Simulation summary

Formula, Space group, Case, Functional, Remark, Result
"initially bare monoclinic HfO2(-111), after replacing 3.1 O per nm² by S", -, "reaction O(surface) + H2S(g) → S(surface) + H2O(g), 1.31 nm² cell", r2SCAN+rVV10, not checked against measurements, "mean ΔE_rxn from zero up to this coverage -0.16 eV; coverage-averaged reaction energy, 1.5 nm⁻² → this coverage 0.08 eV"
gas-phase dissociative ionization e⁻ + As(tBu)Cl2 → As(tBu)Cl⁺ + Cl + 2 e⁻, -, -, ωB97M-V//ωB97X-D3(BJ), not checked against measurements, thermodynamic energy threshold E_thr at 0 K 11.15 eV
gaseous ZnH(NEtMe), -, -, PBE0-D3(BJ), -, "permanent dipole moment 0.52 D; highest occupied molecular orbital eigenvalue, ε_HOMO -5.71 eV; computed E_LUMO − E_HOMO 5.33 eV; ZPVE 304.7 kJ mol⁻¹; S°(298 K) 356 J/(mol K); harmonic frequency of the strongest IR band 2953 cm⁻¹"
acid dissociation [ScF(H2O)5]²⁺ ⇌ [ScF(OH)(H2O)4]⁺ + H⁺ in water, -, -, DLPNO-CCSD(T)/CBS//B3LYP-D4 plus ωB97M-V/SMD solvation with no outer waters and a literature proton hydration energy, the same calculation in ωB97M-V/SMD missed its lab check; the method's mean absolute error on like measurements is 4.4 log units, −log₁₀ Ka (T = 25 °C) 3.6
amorphous SiO2 with 4.1 OH groups/nm², -, "O atom (in C2H7OSi; bonded to H and Si; accepting an H bond from O) of the adsorbed product of the step O-SiMe2(NMe2)* + H2O → O-SiMe2(OH)* + HNMe2 (earlier: SiMe2(NMe2)2 binds at O-H and loses NMe2 as HNMe2), coverage 0.69 per nm²", r2SCAN ΔSCF on r2SCAN+rVV10 geometries, "not checked against measurements; one small patch, and a learned potential made the glass; the surface is metastable, as it has a lower form; the product may have lower forms", "O 1s binding energy shift relative to O bonded to 2 H in gas-phase H2O -1.28 eV; initial-state term of ΔEB(O 1s) relative to O attached to 2 H in H2O gas 0.89 eV; O 1s core-level shift minus its initial-state part, relative to O bonded to 2 H in gas-phase H2O -2.17 eV"
SiC, F-43m, "Sn on Si's site at the coherent twin boundary on (111), a rotation twin, charge 0", PBEsol on r2SCAN geometries, not checked against measurements, segregation energy at the site closest to the fault plane (negative = bound) -0.040 eV
gas-phase reaction Mo(C4H6)(CO)4 → Mo(CO)4 + butadiene, -, C4H6: butadiene, a collision-limit estimate on ωB97M(2)//PBE0-D3(BJ), not checked against measurements, upper-limit estimate of log10(k∞ / s⁻¹) at T = 200 °C -5.7; upper-limit estimate of log10(k∞ / s⁻¹) at T = 300 °C -1.3; upper-limit estimate of log10(k∞ / s⁻¹) at T = 400 °C 1.8
reactant complex of the gas-phase protolysis MoO2Br2 + (CH3)3CNH2 → MoO2((CH3)3CNH)Br + HBr, -, singlet, PW6B95-D3(BJ)//ωB97X-D3(BJ), not checked against measurements, relative enthalpy ΔH at 298 K (isolated reactants taken as zero) -78.1 kJ mol⁻¹
the aqueous equilibrium [Cu(H2O)4]⁺ + CH4N2S ⇌ [Cu(CH4N2S)(H2O)3]⁺ + H2O, -, "ligand, in any protonation state: thiourea", ωB97M-V/C-PCM//B3LYP-D4 with no outer waters, the same calculation in ωB97M-V/SMD missed its lab check, log10 of the stability constant at 25 °C 6.7
SiHI on tetragonal WSi2(112) with Si termination, -, -, rev-vdW-DF2, this method missed its lab check, "ΔEf (vs. SiH4(g), HI(g), H2(g)) -1.63 eV"
the reaction C2H2* → CHC* + H* on Cu(111), -, -, RPBE//rev-vdW-DF2, -, transition-state energy relative to the adsorbed reactant 1.75 eV; ETS relative to the gas-phase reactant 0.99 eV
the gas-phase reaction SiCl3OC(CH3)(CHC(CH3)(O)) → CH3CCC(CH3)O + SiCl3OH, -, -, ωB97M(2)//PBE0-D3(BJ), not checked against measurements, reaction enthalpy at 298 K 134.7 kJ mol⁻¹